DFT results

amorphous Zn0.71Si0.29O1.29
functional: r2SCAN with HSE06's shift
remark: a learned potential made the glass
refractive index at 633 nm: 1.791